DFT results

crystal	symmetry	case	method	remark	solution energy referenced to the solute's elemental chemical potential [eV]
monoclinic Hf₂TiN₂	C2/m, No. 12	dilute limit of Al doping	r²SCAN	it replaces Ti; with a chemical potential of -0.54 eV for the replaced atom	1.12
tetragonal Nb₄N₅	I4/m, No. 87	dilute limit of Al doping	r²SCAN	it replaces Nb; with a chemical potential of -2.73 eV for the replaced atom	-2.11